formula, space group, functional, result, expt.
Hf₄CN, Cmmm, DFT-HSE06, "near-Fermi-level density of states (DOS, window half-width ≈ 0.2 eV) 0.307 states/eV per atom", -
Co₃Pb, Cmcm, WC, "near-Fermi-level density of states (DOS, window half-width ≈ 0.2 eV) 0.909 states/eV per atom; spin polarization around the Fermi energy -37.80 %; maximum spin magnetic moment on a single atom 1.570 Bohr magnetons", -
TaV₃Cu₄, Pmm2, DFT-r2SCAN, "near-Fermi-level density of states (DOS, window half-width ≈ 0.2 eV) 0.556 states/eV per atom", -
L12 Fe3Al, Pm-3m, HSE03, "near-Fermi-level density of states (DOS, window half-width ≈ 0.2 eV) 0.409 states/eV per atom; spin polarization around the Fermi energy -21.90 %; maximum spin magnetic moment on a single atom 2.787 Bohr magnetons", "Fe3Al (phase not stated): ordered moment 1.46 μB (for Fe, Fe_A site, simple-cubic sublattice, neutron diffraction)"